Computed values

| Compound | Symmetry | System | Functional | Remark | Result |
|---|---|---|---|---|---|
| La2PoTe | P4/mmm | - | HSEsol | - | average volume per atom 33.9 Å³/atom |
| Hf₂Si | - | slab cut parallel to the (101̄0) plane, about 12 Å thick | HSE12s | - | calculated E_gap 0.00 eV |
| Bi₂AcLi₂K | #164 | - | DFT (r2SCAN) | - | average volume per atom 32.1 Å³/atom |
| AlCoMn₂Sc₂ | #12 | - | PBEsol+SOC | - | total magnetic moment per atom 0.28 Bohr magnetons per atom |
| Sc₆CN₂(100) | #12 | 13.7 Å film | HSEsol | - | electronic density of states near the Fermi level (within about 0.2 eV) 0.498 states/eV per atom |
| Ir₃VTi₄ | #139 | - | DFT (PBEsol) | without LO-TO splitting | top zone-centre optical mode 348 cm-1 |
| Hg₂MgSTeSe | #8 | - | DFT (PBEsol) | - | ΔH_f -0.50 eV per atom |
| Co₅TaTi₆ | #71 | neutral Co vacancy (V(Co)) (site 1 of 3), 24-atom cell, from the pure elements | DFT (r2SCAN) | doubtful: it includes the strain energy of another functional's geometry | defect formation energy 2.21 eV |
| TaLaBa₂O₆ | #12 | - | MS1 | - | calculated largest spacing between adjacent energy levels near the Fermi level 3.995 eV; calculated E_gap (HOMO-LUMO) 3.995 eV |
| CaSiSeO₆ | #149 | - | DFT (r2SCAN) | - | average volume per atom 11.0 Å³/atom |
| Ni₂PtFeMn₂(110) | #99 | 5.8 Å film | DFT (r2SCAN) | - | total magnetic moment per atom 2.23 Bohr magnetons per atom |
| CuCoTi₂ | #99 | - | DFT (r2SCAN) | - | length of lattice vector a 3.054 Å; c-axis lattice parameter 5.934 Å; crystallographic density D_x 6.550 g/cm³; average distance from each atom to its closest neighbor 2.557 Å; min. internuclear distance 2.531 Å |
| Ga₃RhLa(100) | #107 | 8.6 Å film | HISS | - | electronic density of states near the Fermi level (within about 0.2 eV) 0.409 states/eV per atom |
| Heusler Co₂FeGe | #225 | Bi replacing Co (Bi(Co)), 1 in 16 | SevenNet-l3i5 (machine-learned potential) | - | substitution energy E_sub 3.87 eV |
| RhIr₅Hf₆ | #2 | neutral Ir vacancy (V(Ir)) (next to 8 Hf, 4 Ir and 2 Rh), 24-atom cell, from the pure elements | DFT (PBEsol) | - | defect formation energy 2.30 eV |
| BiGaRbH | #156 | neutral Ga vacancy (V(Ga)), 36-atom cell | DFT (r2SCAN) | - | mean outward relaxation of the nearest neighbours around the defect -1.266 Å; greatest distance moved by any host atom 1.819 Å |